orthorhombic IrSi [Pnma], sulfur interstitial migration, sulfur substitutes for and ejects a lattice silicon atom during migration, along [001], where diffusion is fastest
functional: r2SCAN + harmonic transition-state theory
remark: not checked against measurements; one saddle of the network is mostly a move of host atoms, with an assumed prefactor; most of the impurity would be trapped at vacancies, so a measured diffusivity would be lower
log10 diffusivity (m²/s, T = 100 °C): -31.1
log10 diffusivity (m²/s, T = 400 °C): -19.8
log10 diffusivity (m²/s, T = 800 °C): -14.6
diffusion Ea (local Arrhenius slope, 400 °C): 1.86 eV
log₁₀[D₀/(m² s⁻¹)] at 400 °C: -5.9

bare anatase TiO2(101), F atom (bonded to C; one of 3 alike) of intact adsorbed CF3COOH, coverage 0.86 per nm²
functional: PBEsol ΔSCF on r2SCAN+rVV10 geometries
remark: its lab check passed, but had no case like this
F 1s BE (vs. E_vac of the adsorbate-free surface, one-point calibration to experiment): 693.58 eV

Ga-Zn-O in the amorphous phase (Ga:Zn at. ratio 2:1), Ga atom (with a share of the trapped electrons; neighbours O at 1.87, 1.89 and 1.97 Å; nearest metal Ga at 2.43 Å; 3.09 Å from the defect) at interstitial H (charge -1; as a hydroxyl; nearest metals Ga at 2.5 Å, Ga at 2.5 Å, Ga at 2.6 Å, Ga at 3.0 Å and Ga at 3.1 Å)
functional: r2SCAN ΔSCF
remark: not checked against measurements; a learned potential made the glass; metals trap two of the electrons; includes a lasting rearrangement of the glass; without the cell's charged background, about 0.2 eV higher per unit of positive charge
Ga 2p core-level binding energy shift relative to the Ga average in the defect-free film: -0.35 eV

hexagonal V2AlC [P63/mmc], vacancy-mediated lanthanum diffusion, on the Al sublattice, in a pair with one Al vacancy
functional: RPBE on r2SCAN geometries
remark: not checked against measurements; activation energies built on it missed their lab check
barrier to migration parallel to the (001) plane: 1.23 eV
maximum saddle-point energy of the dopant-moving jumps, with the lowest dopant–vacancy pair as zero: 1.23 eV